First-principles data

When a neutral O interstitial in CdTiTeO6 (P312) (27-atom cell, from the pure elements) is calculated with DFT (LDA) (remark: doubtful: it includes the strain energy of another functional's geometry), the defect formation enthalpy ΔHf is 1.14 eV.
We ran SOGGA on neutral antisite silicon on the cobalt sublattice (next to 4 Co, 4 Ir and 5 Si) in iridium cobalt silicide (IrCo3Si2) (Pmc21, orthorhombic) (24-atom cell, from the pure elements) (remark: doubtful: it includes the strain energy of another functional's geometry) and found that its defect formation enthalpy ΔHf is 0.12 eV.
When a neutral Hf vacancy in HfZr2SnSe8 (P-3m1) (48-atom cell, from the pure elements) is calculated with PET-OMat-S+D3(BJ) (machine-learned potential) (remark: doubtful: the cell, or its vacuum, may be too small for this result), the defect formation enthalpy ΔHf is 6.52 eV.
When the (001) intermetallic AgAl6 surface (I4/mmm, tetragonal) (13.7 Å film) is calculated with DFT-HSE06, the calculated energy band gap is 0.00 eV.
When a neutral tungsten vacancy defect (next to 2 Ta and 6 W) in intermetallic TaW8 (I4/mmm, tetragonal) (27-atom cell, Ta-rich) is calculated with DFT-PBEsol (remark: doubtful), the defect formation enthalpy ΔHf is 3.80 eV.
When a vanadium substitutional on zirconium in ZrNa2TeO6 (R-3, rhombohedral) (1 in 4) is calculated with DFT-HSE06, the calculated highest occupied to lowest unoccupied eigenvalue gap is 2.787 eV, the total spin magnetic moment of the cell is 1 μ_B and the highest spin moment of any atom is 0.986 μ_B.
When the (010) face of beryllium zinc sulfide (BeZn2S3) (Imm2, orthorhombic) (21.9 Å film) is calculated with DFT-HSE06, the conduction band minimum below the vacuum level is 2.61 eV.
We ran DFT-r2SCAN on a tantalum substitutional on vanadium in niobium vanadium oxide (Nb2VO6) (P42/mnm, tetragonal) (1 in 4) (remark: not the ground state) and found that its highest spin moment of any atom is 1.823 μ_B.
When molybdenum tin telluride (Mo2Sn3Te10) (C2/m, monoclinic) is calculated with DFT-r2SCAN, the volume per atom is 30.7 Å3/atom.
When a silver substitutional on platinum in intermetallic Mn3PtNi4 (Cmmm, orthorhombic) (1 in 4) is calculated with DFT-r2SCAN, the lattice parameter along the a axis is 5.493 Å, the cell parameter along the b axis is 10.96 Å, the cell parameter along the c axis is 3.315 Å, the mean distance between the dopant and its 12 nearest neighbours is 2.651 Å and the ΔV_atom/V_atom is 0.382 %.
We ran DFT-r2SCAN on a neutral C-on-N antisite in Nb2CN (P-6m2) (32-atom cell, from the pure elements) and found that its defect formation enthalpy ΔHf is 1.52 eV.
When a neutral germanium vacancy defect (site 4 of 9) in Sn3Ge9Si2 (P1, triclinic) (28-atom cell, from the pure elements) is calculated with TPSS (remark: doubtful: it includes the strain energy of another functional's geometry), the defect formation enthalpy ΔHf is 1.56 eV.